Simulation summary

Crystal  Method  Remark  Result
C atom adsorbed on the Rh(100) surface  rev-vdW-DF2  this method missed its lab check  ΔE<sub>form</sub> (ref. CH<sub>4</sub>(g) and H<sub>2</sub>(g)) 0.63 eV
SiF<sub>2</sub>I adsorbed on the Si/Ti termination of Ti<sub>5</sub>Si<sub>3</sub>(0001)  rev-vdW-DF2  this method missed its lab check; the program warned about an electronic state; some starts fell apart, so it may be short-lived  formation energy referenced to gas-phase HF, SiH<sub>4</sub>, HI and H<sub>2</sub> -5.37 eV